At the optB88-vdW//rev-vdW-DF2 level, (CH3)3CNH2 adsorbed on Ru(0001) precovered with 2.9 tmm per nm² (1.02 nm² cell, tmm: trimethylenemethane) (remark: the same calculation in rev-vdW-DF2 missed its lab check on clean surfaces) shows an adsorption energy (negative values indicate binding) of -0.52 eV.
According to RPBE//rev-vdW-DF2, Si2Cl6 adsorbed on Si-terminated IrSi(011) (axes b < a < c) precovered with 19.1 Ir per nm² (1.57 nm² cell) (remark: the same calculation in rev-vdW-DF2 missed its lab check on clean surfaces; the surface itself rearranges) has an adsorption energy (negative values indicate binding) of 0.62 eV.
According to ωB97M-V//r²SCAN+rVV10, BF3 on aminated monoclinic HfO2(001) bearing 3.8 nm⁻² bridging NH2 and 3.8 nm⁻² bridging OH (adsorbed as the whole molecule, 0.95 per square nanometre) (remark: not checked against measurements; the surface is metastable, as it has a lower form) has an E_ads (negative for stable adsorption) of -1.71 eV.
At the r²SCAN+rVV10 level, SiMe3(NMe2) adsorbed on GaN(10-10), with one NH2 on each top Ga and one H on each top N (coverage 1.01 per nm², intact) (remark: not checked against measurements) shows an E_ads (negative for stable adsorption) of -0.62 eV.
At the r²SCAN+rVV10 level, NH2 adsorbed on Si(111), with one F on each top Si atom (coverage 0.87 per nm², intact) (remark: not checked against measurements; an idealized termination) shows an E_ads (negative for stable adsorption) of -1.87 eV.
At the ωB97M-V//r²SCAN+rVV10 level, CO adsorbed on fluorinated anatase TiO2(001), with 4.7 terminal F per nm² (coverage 0.78 per nm², intact) (remark: not checked against measurements; the real surface's reconstruction is left out) shows an E_ads (negative for stable adsorption) of -0.19 eV.
At the HSE06-D3//r²SCAN+rVV10 level, NH2 on the bare, symmetric-dimer (2×1)-reconstructed diamond(100) surface (adsorbed as the whole molecule, 0.99 per square nanometre) (remark: the same calculation in r2SCAN+rVV10 missed its lab check) shows an E_ads (negative for stable adsorption) of -3.76 eV.
At the rev-vdW-DF2 level, the Ni(CO)4/NiSi(111) adsorption system (Ni/Si-terminated, 3.5 CH3/nm² preadsorbed) (1.16 nm² of surface per periodic cell) (remark: this method missed its lab check on clean surfaces) shows an adsorption energy (negative values indicate binding) of -0.37 eV.
At the ωB97M-V//r²SCAN+rVV10 level, Mo(CO)6 adsorbed on fluorinated bixbyite Y2O3(111), with 3.1 bridging F per nm² (coverage 0.52 per nm², intact) (remark: not checked against measurements; a bond of the surface opens) shows an E_ads (negative for stable adsorption) of -1.09 eV.
According to rev-vdW-DF2//r²SCAN+rVV10, Hf(NMe2)4 adsorbed on β-Si3N4(0001) with 6.0 Si-H and 6.0 NH per nm² (adsorbed as the whole molecule, 0.67 per square nanometre) (remark: not checked against measurements) has an E_ads (negative for stable adsorption) of -0.65 eV.
According to optB88-vdW//rev-vdW-DF2, Ir(CH2CHCH2)3* on CO-precovered Ir(111), 5.6 CO nm⁻² (1.61 nm² of surface per periodic cell) (remark: the same calculation in rev-vdW-DF2 missed its lab check on clean surfaces) has an adsorption energy (negative values indicate binding) of -1.43 eV.
According to r²SCAN+rVV10//rev-vdW-DF2, SiH3N(CH3)2 adsorbed on Si-terminated MnP-type RhSi(011) (axes b < a < c) precovered with 3.8 CH2CHCH2 per nm² (1.58 nm² cell) (remark: the same calculation in rev-vdW-DF2 missed its lab check on clean surfaces; the layer rearranges into a higher form than its reference, and a lower one may exist; an adsorbed state may be short-lived; it may split as it lands; the layer has a lower arrangement that the search missed) has an adsorption energy (negative values indicate binding) of -0.85 eV and a weakening of adsorption relative to the clean surface (positive if weaker) of 1.14 eV.
At the rev-vdW-DF2 level, MoH2Cp2 adsorbed on Mo(110) precovered with 10.3 CO per nm² (1.75 nm² of surface per periodic cell) (remark: this method missed its lab check on clean surfaces; an adsorbate's ring lies on the surface, and has nearly left its metal; an adsorbed state may be short-lived) shows an adsorption energy (negative values indicate binding) of -2.22 eV.
According to optB88-vdW//rev-vdW-DF2, Sc(N(CH3)2)3 adsorbed on Al/Sc-terminated Al3Sc(111) precovered with 6.9 CH3 per nm² (2.03 nm² of surface per periodic cell) (remark: the same calculation in rev-vdW-DF2 missed its lab check on clean surfaces) has an adsorption energy (negative values indicate binding) of -1.49 eV.
According to RPBE-D3//r²SCAN+rVV10, SiF4 on Ge(100)-(2×1) bearing an OH–H pair on every dimer in the same-side (non-alternating) arrangement along the row (adsorbed as the whole molecule, 0.78 per square nanometre) (remark: not checked against measurements) has an E_ads (negative for stable adsorption) of -0.31 eV.
According to RPBE//rev-vdW-DF2, (CH3)2NNH2 on Cp-precovered Rh(111) (1.9 Cp/nm²) (1.57 nm² of surface per periodic cell) (remark: the same calculation in rev-vdW-DF2 missed its lab check on clean surfaces) has an adsorption energy (negative values indicate binding) of 0.15 eV.